Calculated properties

orthorhombic CsCNS (#62) was studied in PBEsol, where its maximum first-shell C–neighbour separation r_max equals 1.192 angstrom.
rhombohedral NbTaK2O6 (#160) was studied in HSE06, where its calculated smallest valence-to-conduction band gap at the same k-point equals 3.538 eV.
Measurements on unstrained TiO2 (anatase, I41/amd) find a hole mass of 0.8 m_e. rutile TiO2 (P42/mnm) (+1.5% shear strain between [001] and [100]) was studied in rev-vdW-DF2 (remark: doubtful: the cell may not be fully relaxed), where its harmonic mean of the directional hole effective masses equals 2.904 m_e, its strain-induced change in total energy equals 0.814 meV/atom and its shearing stress equals 1.784 GPa.
Within PBEsol, tetragonal SiGe5 (#119) (under 3 GPa) is found to have a lattice constant a of 3.947 angstrom, a c-axis length of 16.65 angstrom, a volumetric mass density of 5.009 g cm⁻³, a mean nearest-neighbour distance of 2.406 angstrom, a shortest Ge–neighbor distance in the first coordination shell of 2.389 angstrom and a maximum first-shell Ge–neighbour separation r_max of 2.426 angstrom.
Within PET-MAD-S 1.6 (machine-learned potential), monoclinic Ti2Hf2CN3 (#8) is found to have an E_f of -1.77 eV/atom.
monoclinic Al2Ga2P3As (#6) (+3.6% biaxial (100) strain at constant perpendicular cell length) was studied in rSCAN, where its harmonic mean of the directional hole effective masses equals 0.254 m_e, its strain-induced change in total energy equals 34.03 meV/atom and its mean in-plane normal stress in the tension-positive convention equals 6.692 GPa.
Within PBEsol, tetragonal MnCa3O4 (#123) (remark: not the ground state) is found to have a V/N of 12.8 Å³/atom.
SnGe4Pb (P3m1) was studied in PBE, where its V/N equals 29.8 Å³/atom.
tetragonal SnHfSi2O8 (#119) was studied in PBE, where its CBM effective mass equals 0.41 m_e.
Within r²SCAN, WMoTa2S8 (P3m1) is found to have a density of states within about 0.4 eV of the Fermi energy of 0.313 states/eV per atom.
Ga2PSb (R-3m) (on the lattice of In2PSb) was studied in PBEsol, where its lowest q = 0 optical phonon frequency ν_opt (minus sign if imaginary) equals -26.03 cm⁻¹.
rhombohedral K5Cl4Br (#166) was studied in BLYP, where its calculated Eg equals 4.69 eV.
Within PBEsol, LiNbO3-type FeInO3 ((11-20) in-plane biaxial strain of -1%) (remark: not the ground state) is found to have a density of states within about 0.2 eV of the Fermi energy of 0.710 states/eV per atom, a spin polarization ratio near the Fermi energy of -65.47 % and a maximum atom-resolved spin moment of 2.640 μ_B.
monoclinic Al8Se5S3 (#6) ((001) in-plane biaxial strain of +2.4%) was studied in optB88-vdW, where its CBM effective mass equals 0.47 m_e.
Within SevenNet-l3i5+D3(BJ) (machine-learned potential), an atomically thin sheet of Ga2TeSe (uniaxially strained in-plane by +1%, normal to a shortest lattice vector) is found to have a strain-induced change in total energy of 0.382 meV/atom and a 2D uniaxial stress σ (positive in tension) of 0.370 N/m.
Within PBEsol, Sn2Ge5Si (P3m1) (-2.4% biaxial strain in the (0001) plane) is found to have a V/N of 24.4 Å³/atom.
tetragonal AgNi (#123) (in the NiCu lattice) was studied in PBE (remark: doubtful), where its density of states within about 0.2 eV of the Fermi energy equals 0.914 states/eV per atom.
Ga4P3N (Cm) (+2.4% biaxial strain in the (010) plane) was studied in PBE, where its lattice constant a equals 14.16 angstrom, its length of lattice vector b equals 3.688 angstrom, its c-axis length equals 6.596 angstrom, its volumetric mass density equals 4.202 g cm⁻³, its mean nearest-neighbour distance equals 2.216 angstrom and its shortest Ga–neighbor distance in the first coordination shell equals 2.079 angstrom.
monoclinic GeSiN2O (#8) ((100) in-plane biaxial strain of -0.8%) was studied in PBE, where its V/N equals 13.1 Å³/atom.
Within SevenNet-l3i5 (machine-learned potential), Ba2SnNbO6 (P4/mmm) is found to have a V/N of 14.7 Å³/atom.
Within r2SCAN+D3(BJ), Na4BrCl3 (Pm-3m) (+4.5% biaxial strain in the (001) plane) is found to have a calculated smallest valence-to-conduction band gap at the same k-point of 5.500 eV.
A sheet of CaZnCl4 was studied in PBE+D3(BJ), where its calculated smallest valence-to-conduction band gap at the same k-point equals 4.329 eV.
Within PBE+U, orthorhombic Co2S2O9 (#43) is found to have a V/N of 12.6 Å³/atom.
Within PET-OMAD-S (machine-learned potential), tetragonal Al3In3Zr2 (#115) is found to have a bulk modulus K of 92 GPa.